ferroelectric orthorhombic HfO<sub>2</sub>, Sc replacing Hf neighboring N replacing O, in its lowest form at each charge
functional: HSE06 hybrid DFT
remark: its two charges lie on unlike sites or axes; not checked against measurements
trap level E<sub>t</sub> − E<sub>v</sub> (+1/+2): 1.95 eV
pressure coefficient of the (+2/+1) transition level relative to the valence band maximum: 5 meV/GPa
linear pressure coefficient of E<sub>CBM</sub> − ε(+2/+1): 4 meV/GPa

MgO, H in an interstitial position, net spin 1 μB at charge 0 and 0 μB at charge -1
functional: DD-r2SCAN
remark: one charge is never the lowest (negative U)
mass-weighted atomic displacement between the relaxed 0 and -1 charge states: 1.87 amu^½ Å
maximum atomic displacement between charge states 0 and -1: 0.17 Å

OH-terminated amorphous InGaZnO<sub>4</sub> (6.9 OH nm⁻²), band of the bend of OH bonded to Ga and In (the lower in wavenumber of 2 such; one mode per cell) at the reacting site before the step O-AlCl2* + H2O → O-AlCl(OH)* + HCl (earlier: AlCl3 monomer binds at O-H and loses Cl as HCl), 1.2 nm² cell
functional: r2SCAN+rVV10
remark: such values missed their lab check in r2SCAN+rVV10; one small patch, and a learned potential made the glass
harm. freq.: 832 cm⁻¹
harmonic wavenumber with deuterium substituted for hydrogen: 610 cm⁻¹

(101) surface of α-cristobalite SiO<sub>2</sub> with 4.9 Q³ silanols/nm², band of the Hf-O stretch of OH bonded to Hf (mixed with the bend of OH bonded to Hf; the 3rd highest in wavenumber of 3 such; 2 modes per cell) at the reacting site before the step Hf-O-H* + AlMe3 → Hf-O-AlMe2* + CH4 (earlier: HfCl4 binds at O-H and loses Cl as HCl, then H2O replaces the grafted group's Cl with OH, releasing HCl (three times)), 1.6 nm² cell
functional: DFT (PBEsol)
remark: such values missed their lab check in r2SCAN+rVV10
intensity-weighted centroid of the harmonic frequencies: 531 cm⁻¹

bare TiO<sub>2</sub>(110) in the rutile structure, ordered monolayer of the carboxylic acid C7HF5O2 (R-COOH → RCOO* + H*, R = pentafluorophenyl, H* on a surface anion), 2.09 molecules per nm², 2 per cell
functional: rev-vdW-DF2
remark: this kind of calculation missed its lab check; sensitive to the slab's thickness
z<sub>max</sub>(molecules) − z<sub>max</sub>(uncoated surface), excluding H atoms: 6.2 Å

bare molybdenum (110) substrate, band of the symmetric C-H stretch of CH3 bonded to N (one mode per cell) at the reacting site after the step SiMe3(NMe2) → SiMe3* + NMe2*, 1.1 nm² cell
functional: DFT (PBEsol)
remark: such values missed their lab check in r2SCAN+rVV10; the product may have lower forms
harm. freq.: 2764 cm⁻¹

aq. HO<sub>2</sub>⁻ oxidation of Si(SiH<sub>3</sub>)F<sub>2</sub>-SiH<sub>3</sub> (Si-Si bond, Si cluster model), 1 further explicit water, etchant at 1 mol/L, multistep oxidation
functional: ωB97M-V/SMD//B3LYP-D4
remark: this method missed its lab check; no saddle was found, so a constrained structure stands in for it; with so few waters the separated reactants lie too high, so the etchant seems too reactive
ΔG of TS1 for Si-O bond formation at 25 °C with respect to the separate reactants: 19.4 kJ mol⁻¹

HfN (Fm-3m), Be migration by the vacancy mechanism, on Hf's site, paired with a vacancy of Hf
functional: optB86b-vdW on r2SCAN geometries
remark: not checked against measurements; activation energies built on it missed their lab check
E<sub>m</sub> (3D): 3.49 eV
maximum saddle-point energy of the dopant-moving jumps, with the lowest dopant–vacancy pair as zero: 0.71 eV